Calculated properties

We ran HSE06 ΔSCF on r²SCAN+rVV10 geometries on an S atom (bonded to H and C, and to Ga of the surface) of intact adsorbed EtSH on pristine GaAs(110) (surface coverage 0.74 nm⁻²) (remark: not checked against measurements) and found that its ΔE$_B$(S 2p3/2) relative to S bound to H and C in C₂H₅SH(g) is -0.59 eV.